Crystal; Space group; System; Functional; Volume [A^3/atom]
orthorhombic SnGeO4; P2_12_12, #18; -; GGA-PBE; 11
orthorhombic Al6Rh3Ti; Amm2, #38; external pressure of 5 GPa; PET-OMat-S (machine-learned potential); 14
L12 trinickel silicide; -; -; GGA-PBEsol; 10
cubic InAl3N4; Pm-3m, #221; external pressure of 9 GPa; PET-OMAD-S (machine-learned potential); 9